Within BLYP, Ni6Co3Cu2Al (space group Immm) (remark: doubtful: it includes the strain energy of another functional's geometry) is found to have an E_f of -0.03 eV per atom.
SnGe2Se2Te (space group Cmc21) was studied in vdW-DF2 (remark: doubtful: it includes the strain energy of another functional's geometry), where its E_f equals -0.21 eV per atom.
Within r2SCAN, ScSeS (space group P-1) is found to have an E_f of -1.73 eV per atom.
Na6TeSeH2 (space group Fm-3m) was studied in MACE-MPA-0 (machine-learned potential), where its E_f equals -0.69 eV per atom.
Mg4As7P (space group P1) was studied in HSE06, where its E_f equals -0.40 eV per atom.
SrLaNiO4 (space group Cmcm) was studied in PBEsol, where its E_f equals -2.46 eV per atom.
ZrTaCoSi2 (space group I-4m2) was studied in HSE06 (remark: doubtful: it includes the strain energy of another functional's geometry), where its E_f equals -0.52 eV per atom.
Within HSE06, Pt8Ni (space group I4/mmm) (remark: doubtful: it includes the strain energy of another functional's geometry) is found to have an E_f of -0.11 eV per atom.
Within SevenNet-l3i5 (machine-learned potential), MgSn3PbSe5 (space group Cm) is found to have an E_f of -0.60 eV per atom.
Sc6GeS5 (space group C2/m) was studied in TM (remark: doubtful: it includes the strain energy of another functional's geometry), where its E_f equals -1.84 eV per atom.
Within PBEsol, Mg3SSe2 (space group Cc) is found to have an E_f of -1.28 eV per atom.
Within LDA, Co11Si5 (space group Pm-3m) is found to have an E_f of -0.39 eV per atom.